Computed values

MgCd2ZnTe4 (#160) by SevenNet-0 (machine-learned potential) -> softest optical mode frequency at q = 0 (negative if unstable) 24.58 1/cm
NiSe (R-3m) by PBEsol+DMFT -> largest lasting magnetic moment of any d shell in the paramagnetic regime 0.099 μ_B, max. instantaneous d moment 1.070 μ_B, quasiparticle mass enhancement 1/Z 1.346